Li3WO3F3 [R3] / AK13 / mean electronic relative permittivity 2.589 / long-wavelength refractive index (mean over directions) 1.609 / birefringence (extraordinary less ordinary index) -0.111
SrCaSc4O8 [F-43m] / r2SCAN / mean electronic relative permittivity 3.804 / long-wavelength refractive index (mean over directions) 1.950 / birefringence (extraordinary less ordinary index) 0.000
MgGa2GeN4 [Pmm2] / LDA (remark: doubtful) / mean electronic relative permittivity 5.630 / long-wavelength refractive index (mean over directions) 2.373
copper silver aluminum sulfide Cu2AgAl3S6 [C2] / r2SCAN+D3(BJ)-ATM / mean electronic relative permittivity 5.772 / long-wavelength refractive index (mean over directions) 2.403
Lu2O2Se [P-3m1] / r2SCAN / mean electronic relative permittivity 5.250 / long-wavelength refractive index (mean over directions) 2.291 / birefringence (extraordinary less ordinary index) -0.007
silver indium gallium oxide Ag3InGa2O6 [C2/m] / r2SCAN+D4 (remark: doubtful) / mean electronic relative permittivity 5.448 / long-wavelength refractive index (mean over directions) 2.334
strontium beryllium phosphide SrBe2P2 [P-3m1] / PBEsol (remark: doubtful) / mean electronic relative permittivity 10.16 / mean lattice thermal conductivity at 300 K 16.75 W/(m K) / lattice thermal conductivity across the c axis at 300 K 19.83 W/(m K) / lattice thermal conductivity along the c axis at 300 K 10.59 W/(m K) / mean lattice thermal conductivity at 300 K with a single isotope of each element 16.84 W/(m K) / long-wavelength refractive index (mean over directions) 3.188
R-Nb2O5 [C2/m], -3% uniaxial strain along [001], other dimensions held / r2SCAN / mean electronic relative permittivity 5.061 / long-wavelength refractive index (mean over directions) 2.250; vs lab value: unstrained Nb2O5 (B, C2/c): refractive index = 2.64 (at 632.8 nm)
silver copper gallium fluoride Ag2CuGaF6 [C2/m] / PBEsol+D3(BJ) (remark: doubtful) / mean electronic relative permittivity 4.072 / long-wavelength refractive index (mean over directions) 2.018
Mg2HgSTe2 [Imm2] / PBEsol (remark: doubtful) / mean electronic relative permittivity 7.203 / long-wavelength refractive index (mean over directions) 2.684
KTaO3 [Pm-3m], -2.4% uniaxial strain along [001] / LDA / mean electronic relative permittivity 5.473 / long-wavelength refractive index (mean over directions) 2.339 / birefringence (extraordinary less ordinary index) -0.017; vs lab value: unstrained KTaO3 (Pm-3m): electronic permittivity = 4.592; unstrained KTaO3 (cubic perovskite, Pm-3m): refractive index = 2.24 (single crystal, paraelectric phase)
ordered Al0.5Ga1.5Se3 [Cm] / r2SCAN / mean electronic relative permittivity 5.273 / long-wavelength refractive index (mean over directions) 2.296